Computed values

## CsNdZnTe3 (space group Cmcm)
r2SCAN+rVV10 shifted to the HSE06 gap results
long-wavelength limit of the optical refractive index n∞: 2.54
high-frequency dielectric constant: 6.47
n(589 nm): 2.90
birefringence in the long-wavelength limit: 0.174
refractive-index anisotropy at 589 nm: 0.427
direct absorption onset at α = 1 μm⁻¹: 2.17 eV

## In2O(AsO4) (space group P-1)
r2SCAN shifted to the HSE06 gap results
long-wavelength limit of the optical refractive index n∞: 2.05
high-frequency dielectric constant: 4.21
n(589 nm): 2.16
birefringence in the long-wavelength limit: 0.188
refractive-index anisotropy at 589 nm: 0.306
constringence: 11

## RaThAs2 (space group R-3m)
r2SCAN+rVV10 shifted to the HSE06 gap results
long-wavelength limit of the optical refractive index n∞: 3.40
high-frequency dielectric constant: 11.6
n(589 nm): 3.36
birefringence in the long-wavelength limit: 0.121
refractive-index anisotropy at 589 nm: 0.273
direct absorption onset at α = 1 μm⁻¹: 0.97 eV

## YbBr2 (space group Pnnm)
r2SCAN shifted to the HSE06 gap with spin–orbit coupling results
long-wavelength limit of the optical refractive index n∞: 1.89
high-frequency dielectric constant: 3.55
n(589 nm): 1.98
birefringence in the long-wavelength limit: 0.072
refractive-index anisotropy at 589 nm: 0.115
direct absorption onset at α = 1 μm⁻¹: 2.65 eV

## TlMnCrCl6 (space group P312)
r2SCAN+U+rVV10 shifted to the HSE06 gap results
long-wavelength limit of the optical refractive index n∞: 1.89
high-frequency dielectric constant: 3.56
n(589 nm): 1.95
birefringence in the long-wavelength limit: 0.019
refractive-index anisotropy at 589 nm: 0.026
constringence: 17

## Ag2Zn(CO3)2 (space group R-3)
r2SCAN shifted to the HSE06 gap results
long-wavelength limit of the optical refractive index n∞: 1.85
high-frequency dielectric constant: 3.43
n(589 nm): 1.88
birefringence in the long-wavelength limit: 0.194
refractive-index anisotropy at 589 nm: 0.209
constringence: 38

## Y2Ag3BiS6 (space group C2/m)
r2SCAN shifted to the HSE06 gap with spin–orbit coupling results
long-wavelength limit of the optical refractive index n∞: 3.03
high-frequency dielectric constant: 9.15
n(589 nm): 3.93
birefringence in the long-wavelength limit: 0.185
refractive-index anisotropy at 589 nm: 0.611
direct absorption onset at α = 1 μm⁻¹: 1.99 eV

## Cs2CdPdF6 (space group I4/mmm)
r2SCAN shifted to the HSE06 gap results
long-wavelength limit of the optical refractive index n∞: 1.62
high-frequency dielectric constant: 2.63
n(589 nm): 1.65
birefringence in the long-wavelength limit: 0.056
refractive-index anisotropy at 589 nm: 0.058
constringence: 30

## CaV2O6 (space group C2/m)
r2SCAN shifted to the HSE06 gap results
long-wavelength limit of the optical refractive index n∞: 1.99
high-frequency dielectric constant: 3.96
n(589 nm): 2.05
birefringence in the long-wavelength limit: 0.123
refractive-index anisotropy at 589 nm: 0.120
constringence: 23

## K6SnI8 (space group Fm-3m)
r2SCAN+rVV10 shifted to the HSE06 gap results
long-wavelength limit of the optical refractive index n∞: 1.86
high-frequency dielectric constant: 3.45
n(589 nm): 1.94
constringence: 14
direct absorption onset at α = 1 μm⁻¹: 3.77 eV
calculated optical absorption onset relative to Eg: 0.10 eV

## CsCrSe3 (space group P-1)
r2SCAN+rVV10 shifted to the HSE06 gap results
long-wavelength limit of the optical refractive index n∞: 2.94
high-frequency dielectric constant: 8.63
n(589 nm): 2.64
birefringence in the long-wavelength limit: 0.678
refractive-index anisotropy at 589 nm: 0.962
direct absorption onset at α = 1 μm⁻¹: 0.88 eV

## 6H-perovskite Ba3ErRu2O9
r2SCAN shifted to the HSE06 gap results
long-wavelength limit of the optical refractive index n∞: 2.44
high-frequency dielectric constant: 5.96
n(589 nm): 2.35
birefringence in the long-wavelength limit: 0.350
refractive-index anisotropy at 589 nm: 0.818
direct absorption onset at α = 1 μm⁻¹: 1.69 eV

## K4InI5 (space group I4/mmm)
r2SCAN+rVV10 shifted to the HSE06 gap results
long-wavelength limit of the optical refractive index n∞: 1.92
high-frequency dielectric constant: 3.70
n(589 nm): 2.05
birefringence in the long-wavelength limit: 0.057
refractive-index anisotropy at 589 nm: 0.128
direct absorption onset at α = 1 μm⁻¹: 2.48 eV

## C17H14ClNO (space group P21)
r2SCAN+rVV10 shifted to the HSE06 gap results
long-wavelength limit of the optical refractive index n∞: 1.78
high-frequency dielectric constant: 3.18
n(589 nm): 1.84
birefringence in the long-wavelength limit: 0.369
refractive-index anisotropy at 589 nm: 0.427
constringence: 19

## SrYCuTe2S (space group Cmcm)
r2SCAN+rVV10 shifted to the HSE06 gap results
long-wavelength limit of the optical refractive index n∞: 2.80
high-frequency dielectric constant: 7.85
n(589 nm): 3.21
birefringence in the long-wavelength limit: 0.078
refractive-index anisotropy at 589 nm: 0.246
direct absorption onset at α = 1 μm⁻¹: 1.79 eV

## CsLiCeTe3 (space group P21/m)
r2SCAN shifted to the HSE06 gap with spin–orbit coupling results
long-wavelength limit of the optical refractive index n∞: 2.61
high-frequency dielectric constant: 6.79
n(589 nm): 2.88
birefringence in the long-wavelength limit: 0.369
refractive-index anisotropy at 589 nm: 0.365
direct absorption onset at α = 1 μm⁻¹: 1.35 eV